First-principles data

rhombohedral Ti₃Fe₈Ga (R3m) by r²SCAN => shortest Fe–Fe distance 2.39 Å, NN Ti–Fe separation 2.79 Å, NN Fe–Ga separation 2.81 Å
tetragonal La₂Rh₃GeSi₄ (P4̄m2) by r²SCAN => NN Rh–Si separation 2.39 Å, NN Ge–Si separation 2.54 Å, NN La–Si separation 3.22 Å
monoclinic Na₂CrRh₂Se₆ (C2/m) by r²SCAN => NN Rh–Se separation 2.50 Å, NN Cr–Se separation 2.54 Å, NN Na–Se separation 2.98 Å
rhombohedral TlAgCa₂Cl₆ (R3) by r²SCAN+rVV10 => NN Ca–Cl separation 2.69 Å, NN Ag–Cl separation 2.73 Å, NN Tl–Cl separation 3.05 Å
orthorhombic SrCdGa₄O₈ (Imm2) by r²SCAN => NN Ga–O separation 1.83 Å, NN Cd–O separation 2.34 Å, NN Sr–O separation 2.58 Å
hexagonal SrLaSi₄N₇ (P6₃mc) by r²SCAN => NN Si–N separation 1.70 Å, NN La–N separation 2.43 Å, NN Sr–N separation 2.92 Å
triclinic Ca₃Co₂Te₂O₁₂ (P1) by r²SCAN+U => NN Co–O separation 1.85 Å, NN Te–O separation 1.88 Å, NN Ca–O separation 2.30 Å
tetragonal MgV₂Ir₃ (P4/mmm) by r²SCAN => NN V–Ir separation 2.56 Å, NN Mg–Ir separation 2.77 Å
trigonal GdYO₂S (P3m1) by r²SCAN => NN Y–O separation 2.28 Å, NN Gd–O separation 2.29 Å, NN Y–S separation 2.88 Å
hexagonal Zr₆RuSn₂ (P6̄2m) by r²SCAN => NN Zr–Ru separation 2.66 Å, NN Zr–Sn separation 3.03 Å
ZnAl2Se4 (I-42m) by r²SCAN => NN Al–Se separation 2.41 Å, NN Zn–Se separation 2.46 Å
orthorhombic Na₃BaEu₂BiSb₂ (Amm2) by r²SCAN+rVV10 => NN Na–Bi separation 3.10 Å, NN Na–Sb separation 3.12 Å, NN Eu–Bi separation 3.43 Å, NN Ba–Sb separation 3.56 Å
cubic V₆NiAs (Pm3̄) by r²SCAN => shortest V–V distance 2.31 Å, NN V–Ni separation 2.61 Å, NN V–As separation 2.63 Å
NbFeOsAl (F-43m) by r²SCAN => NN Fe–Al separation 2.63 Å, NN Nb–Fe separation 2.63 Å, NN Nb–Os separation 2.63 Å
Ba2SrZn2P4 (C2/m) by r²SCAN+rVV10 => shortest P–P distance 2.26 Å, NN Zn–P separation 2.49 Å, NN Sr–P separation 3.02 Å, NN Ba–P separation 3.27 Å
orthorhombic Ca₃Mg₂Pt₃In (Amm2) by r²SCAN => NN Mg–Pt separation 2.77 Å, NN Pt–In separation 2.81 Å, NN Ca–Pt separation 3.01 Å